180° domain wall on (100) in ferroelectric orthorhombic Pca2_1 Hf0.5Zr0.5O2 with F substituted for O at the wall, with the tetragonal pattern reversed and the polar layers in register, cations ordered in planes that alternate along c, charge +1, defect at (0.25, 0.75, 0.25) of the non-polar parent's cell, 3-fold O site, one defect per 51 Å² of wall by r2SCAN on r2SCAN+rVV10 geometries (remark: not checked against measurements; uncorrected for its images' field, which can attract the wall) -> binding energy between defect and domain wall, Eb > 0 for attraction 0.305 eV, abs(E_domain 1 − E_domain 2) of the defect 0.005 eV
vacant N site at the (21-30)-oriented 180° domain wall in w-AlN, wall: IDB*, kink spacing: 2½ cells, step: motion of these kinks, biaxial strain normal to polar axis: +4%, defect charge: +1, wall area per defect: 83 Å² by r2SCAN+rVV10 (remark: not checked against measurements; uncorrected for its images' field, which can attract the wall) -> binding energy between defect and domain wall, Eb > 0 for attraction 0.160 eV, abs(E_domain 1 − E_domain 2) of the defect 0.000 eV
Y on the Hf sublattice paired with a missing O atom at the 180° ferroelectric domain wall on (100) in polar orthorhombic (Pca2₁) Hf0.5Zr0.5O2, wall retaining the tetragonal pattern and polar-layer alignment, layer-by-layer cation order along [001], q = +1, defect at reduced coordinates (0, 0, 0) and (0.25, -0.25, 0.25) of the nonpolar parent structure, 3-fold oxygen site, 51 Å² of wall per defect by PBEsol on r2SCAN+rVV10 geometries (remark: not checked against measurements; the defect changes its form as the wall passes; a layer can be half reversed, so the wall's places are only nominal; the wall slides freely from some places; the fixed cell favours places midway through a step; the wall is held partway through a step, so it depends on the defects' spacing; uncorrected for its images' field, which can attract the wall) -> binding energy between defect and domain wall, Eb > 0 for attraction 0.543 eV
Al on the Hf sublattice paired with a missing O atom at the 180° ferroelectric domain wall on (100) in polar orthorhombic (Pca2₁) Hf0.5Zr0.5O2, tetragonal mode changes sign, polar-layer registry maintained, [001] cation ordering in alternating layers, defect charge +1, coordinates (0, 0, 0) and (0.25, -0.25, -0.25) referred to the paraelectric parent cell, 3-fold coordinated oxygen position, one complex in 51 Å² of wall by LDA on r2SCAN+rVV10 geometries (remark: not checked against measurements; the defect partly reverses its neighbours; the defect changes its form as the wall passes; a layer can be half reversed, so the wall's places are only nominal; the wall slides freely from some places; the wall is held partway through a step, so it depends on the defects' spacing; uncorrected for its images' field, which can attract the wall) -> binding energy between defect and domain wall, Eb > 0 for attraction 1.069 eV